| Compound | Space group | Case | Theory | Lattice constant a [Å] | ⟨d⟩ from the doped site to its 8 NNs [Å] | per-atom volume change ΔV/V0 [%] |
|---|---|---|---|---|---|---|
| FeCo2Ga | Fm-3m | Re substituting for Ga, 1 in 8 | DFT-r2SCAN | 5.700 | 2.446 | 1.511 |